With r2SCAN+rVV10, we obtain for a surface Pd atom (bonded to 9 Pd, and to C of the adsorbate; 0.1 Å above the adsorbate-free surface's top heavy atom) beside intact adsorbed hexafluoroacetylacetone (enol) on bare Pd(111) (coverage 0.95 per nm²) a shortest bond length Pd-Pd of 2.75 Å, a longest bond length Pd-Pd of 2.84 Å and a bond length Pd-C (to the adsorbate) of 2.12 Å.